DFT (r2SCAN) run on γ′-Pt3Al finished: density of states within about 0.4 eV of the Fermi level = 0.569 states/eV per atom
optB88-vdW run on Cu2 Hf1 Ti3 in P4mm, #99, neutral Hf antisite on the Cu site (13-fold site), 24 atoms per supercell, pure elements as reference (remark: doubtful: it includes the strain energy of another functional's geometry) finished: formation energy = 1.86 eV
hybrid DFT (HSE06) run on C2 Tc1 U1 in Pnma, #62 finished: density of states within about 0.4 eV of the Fermi level = 0.658 states/eV per atom
PET-MAD-S 1.6 (machine-learned potential) run on Al1 C2 Sb1 Zr4(11-20) surface in P-6m2, #187, 5.0 Å thick layer finished: surface energy = 2.05 J/m2